Simulation summary

1. CdMgPN3(1 0 0) [Pna21, no. 33]: r²SCAN surface energy 1.41 J/m^2
2. MoCoB [Pnma]: r2SCAN+rVV10 ρ 9.16 g/cm³, signed distance to the hull of all other phases (positive above) 2 meV/atom, E_coh per atom 6.16 eV/atom, density of states at the Fermi level 0.26 per eV per atom
3. TaO5As [Cmc21, no. 36]: DD-r2SCANH with spin-orbit coupling calculated electronic band gap 6.50 eV
4. Pd22Ni9Tc33 [P-6m2, no. 187]: r²SCAN G 102 GPa, elastic modulus 270 GPa
5. Co2AlTe [I4/mmm]: r²SCAN G 31 GPa, elastic modulus 77 GPa
6. LaAc3O9 [C2/m, no. 12], NSP calculation: HSE06 atomic volume 15.8 Å³/atom
7. Co8OsO32S7 [P1, no. 1]: r2SCAN+U formation enthalpy -1.41 eV/atom
8. LiV2CS2 [P-3m1]: r²SCAN G 80 GPa, elastic modulus 195 GPa
9. ZnSnP2 (zinc tin phosphide) [Cm, no. 8]: DD-RSH-CAM with spin-orbit coupling calculated electronic band gap 1.37 eV [observed: ZnSnP2 (chalcopyrite, I-42d): band gap 1.45 eV]
10. In (indium) [P-3m1, no. 164]: r2SCAN+rVV10 ρ 6.90 g/cm³, signed distance to the hull of all other phases (positive above) 45 meV/atom, E_coh per atom 2.60 eV/atom, density of states at the Fermi level 0.43 per eV per atom [observed: In (I4/mmm): cohesive energy 57 kcal/mol, or 2.47 eV per atom (0 K, sublimation energy); In (distorted cubic close-packed, I4/mmm): density 7.29 g/cm³ (298 K)]
11. Ag3Ta4O12 [Im-3]: r²SCAN formation enthalpy -2.32 eV/atom
12. Lu3Hf2N5 [R-3m], neutral N vacancy: r²SCAN vacancy-induced Δμ_tot 0.00 μB